DFT results

Al3V(OH)12 [P1] / HSE06 hybrid DFT / calculated lowest direct bandgap: 3.48 eV